Simulation summary

At the DFT-r2SCAN level, Zr-site Zn in amorphous Zr41Si11N48 (arithmetic mean over sites) (remark: not checked against measurements; a learned potential made the glass; some hops don't start from their lowest state; some hops differ from the host atom's; only 2 sites gave a value; sites were chosen for an easy hop of the host's atom) shows a vacancy binding energy, E_b, with a neighbouring Zr vacancy (positive if attractive) of -0.70 eV.